DFT results

r2SCAN meta-GGA gives Cu2HgO4 [I41/a] a proportion of the phonon thermal conductivity due to interband tunnelling at 300 K in r2SCAN of 6 %, a κph anisotropy ratio (max/min, 300 K, r2SCAN-BTE) of 1.38, a lattice thermal conductivity along the least conductive direction at 300 K (BTE, r2SCAN) of 4.84 W/mK, an average frequency-normalised phonon broadening at 300 K at the r2SCAN level of 1.8 %, a maximum directional lattice thermal conductivity at 300 K from the Boltzmann transport equation with r2SCAN of 6.69 W/mK and a phonon mean free path at 50% cumulative lattice thermal conductivity at 300 K (BTE, r2SCAN) of 42.8 nm.